Within DFT-PBEsol, the band of the C-N stretch of N bonded to C and Mo (mixed with the rock of CH3 bonded to C; skeletal bend at C bonded to three C and N; the lower in wavenumber of 2 such; one mode per cell) at the reacting site after the step O-H* + Mo(NtBu)2(NMe2)2 → O-Mo(NtBu)2(NMe2)* + HNMe2 on α-cristobalite SiO2(101) surface with 4.9 single silanol groups per nm² (lateral cell size 1.6 nm²) (remark: the product may have lower forms) is found to have an average bond length for the stretching mode of 1.451 Å.

The band of the Si-N stretch of NH2 bonded to Si (mixed with the motion of the slab's own bonds; 9 modes per cell) on β-Si3N4(0001) with surface densities of 6.0 nm⁻² for NH2 and 6.0 nm⁻² for NH (lateral cell size 1.5 nm²) was studied in rev-vdW-DF2, where its average bond length for the stretching mode equals 1.741 Å.

Within rev-vdW-DF2, the band of the O-H stretch of hydrogen-bonded OH bonded to Si (one mode per cell) at the reacting site before the step O-H* + O-MoO2Cl* → (O)2MoO2* + HCl (earlier: MoO2Cl2 binds at O-H and loses Cl as HCl) on OH/H-terminated Si(100)-(2×1) (one of each per dimer, all OH on the same side of the dimer row) (lateral cell size 1.2 nm²) is found to have an average bond length for the stretching mode of 0.984 Å.

The band of the C-H stretch of CH3 bonded to Al and Mo (the higher in wavenumber of 2 such; one mode per cell) at the reacting site after the step AlMe3 → AlMe2* + Me* on clean Mo(110) surface (lateral cell size 1.1 nm²) was studied in DFT-PBEsol (remark: the product may have lower forms), where its average bond length for the stretching mode equals 1.106 Å.

The band of the O-H stretch of hydrogen-bonded OH bonded to two Zn (one mode per cell) at the reacting site after the step O-SiH2(NEt2)* + H2O → O-SiH2(OH)* + HNEt2 (earlier: SiH2(NEt2)2 binds at O-H and loses NEt2 as HNEt2) on OH-terminated amorphous InGaZnO4 (6.9 OH nm⁻²) (lateral cell size 1.2 nm²) was studied in DFT-PBEsol (remark: one small patch, and a learned potential made the glass; the product may have lower forms), where its average bond length for the stretching mode equals 0.987 Å.

The band of the C-H stretch of CH3 bonded to two Ru (the lower in wavenumber of 2 such; one mode per cell) at the reacting site after the step AlMe3 → AlMe2* + Me* on clean Ru(0001) surface (lateral cell size 1.0 nm²) was studied in r2SCAN+rVV10 (remark: the product may have lower forms), where its average bond length for the stretching mode equals 1.163 Å and its longitudinal Cartesian force constant between the bonded atoms equals 16.0 eV/Å².

The band of the antisymmetric Ga-N stretch of N bonded to three Ga and Hf (mixed with the symmetric Hf-N stretch of N bonded to three Ga and Hf; the highest in wavenumber of 3 such; one mode per cell) at the reacting site after the step Hf(NMe2)4 → Hf(NMe2)3* + NMe2* on uncovered GaN(10-10) (lateral cell size 1.0 nm²) was studied in rev-vdW-DF2 (remark: the product may have lower forms), where its average bond length for the stretching mode equals 1.944 Å.